First-principles data

At the DFT (PBEsol) level, Ti3AuAl2 (P4/mmm) (same cell size and shape as Ti3CuAl2) shows a ⟨dNN⟩ of 2.745 Å and a mean Au-site bond distance (CN = 12) of 2.798 Å. At the N12 level, NbNi6Cd (P4/mmm) shows a formation energy of -0.17 eV atom⁻¹. At the HISS level, InPS3Se (P1) (-3% uniaxial strain parallel to [001]) shows a calculated bandgap energy of 3.59 eV. According to HSE06 hybrid DFT, BaIr2Cu (R3m) has a calculated bandgap energy of 0.00 eV. According to PET-OMAD-S (machine-learned potential), Ca2Rh2Hg (Immm) (remark: without LO-TO splitting) has a highest optical phonon frequency at Γ of 212 1/cm. At the PET-OMAD-S (machine-learned potential) level, Ba2AuCu (R3m) shows a G_VRH of 5.14 GPa, an E_VRH of 12.87 GPa, an elastic stiffness c11 of 45.37 GPa, an elastic stiffness c12 of 16.55 GPa, an elastic stiffness c13 of 0.25 GPa and an elastic stiffness c33 of 3.28 GPa. At the optB88-vdW level, Zn7SeS5Te (Cm) shows a calculated bandgap energy of 0.84 eV. According to r2SCAN meta-GGA, Ti3Au2Ga (P4/mmm) has a phonon resistivity ρph perpendicular to c at T = 300 K of 22.77 micro-ohm cm, a phonon resistivity ρph parallel to c at T = 300 K of 54.09 micro-ohm cm, an EPC constant λ of 0.573 and an electronic mean free path at T = 300 K of 3.569 nm.